How well do first-principles methods describe Cs2KHoCl6 (Fm-3m)?

Lattice constant a: calculated: PBEsol 11.06 Å | measured: 11.116 Å (elpasolite (cubic K2NaAlF6 type), powder X-ray diffraction)